First-principles data

When the recoil ejection of F from the surface of Si0.5Ge0.5(100)-(2×1), with one H on each dimer atom, then modified (added HF: 3.3 per nm²) (kick along the outward normal to the F atom, which has 1 F-Si bond to the surface and is outermost, 1.22 nm² cell at 0 K) is calculated with r2SCAN molecular dynamics (remark: not checked against measurements), the residual outward Ek of escaped F (est., E_recoil = 8.195 eV) is 0.04 eV and the residual outward Ek of escaped F (est., E_recoil = 9.679 eV) is 2.05 eV.
When the recoil ejection of F from the surface of hydroxylated monoclinic HfO2(001), with 7.6 bridging OH per nm², then modified (added HF: 0.9 per nm²) (T = 0 K, cell area A = 1.06 nm², outward recoil ⊥ surface, F bound to 1 surface Hf, height −0.08 Å relative to the topmost atom) is calculated with r2SCAN molecular dynamics (remark: not checked against measurements), the residual outward Ek of escaped F (est., E_recoil = 8.872 eV) is 0.61 eV and the residual outward Ek of escaped F (est., E_recoil = 10.35 eV) is 2.09 eV.